First-principles data

With DFT-LDA, we obtain for α-In₂Se₃-type monolayer AlGaTe₃ (Te-Al-Te-Ga-Te, bottom to top) (optimized from a polar initial structure, lower metal tetrahedrally and upper metal octahedrally coordinated) (remark: not checked against measurements; rough, as the gap is nearly or fully closed; the polar form is unstable; another form is lower than the polar one) a distance between the top and bottom atomic planes of 6.87 angstrom, a z of the middle anion minus the mean metal z of 0.413 angstrom, an OOP 2D polarization (positive when pointing up) of -8.02 pC/m and an electrostatic potential difference (top vacuum minus bottom vacuum) of -0.906 V.